First-principles data

Within PBEsol, YAsSe (Pnma) is found to have a formation energy per atom of -1.51 eV per atom.

Within optPBE-vdW, Mg6Pd5Sn (Immm) (remark: doubtful: it includes the strain energy of another functional's geometry) is found to have a formation energy per atom of -0.63 eV per atom.

Within HSE06, V2NiSi2 (C2/m) (remark: doubtful: it includes the strain energy of another functional's geometry) is found to have a formation energy per atom of -0.54 eV per atom.

SrMg2Rh2 (P4/mbm) was studied in PBEsol, where its formation energy per atom equals -0.25 eV per atom.